{"compound": "B diffusion along the Σ3 (111)[1-10] symmetric tilt grain boundary in bcc Mo", "method": "RPBE", "remark": "the same calculation in r2SCAN missed its lab check", "activation energy for migration of interstitial B along [11̄0] [eV]": 1.75, "activation energy for migration of interstitial B along [112̄] [eV]": 1.79}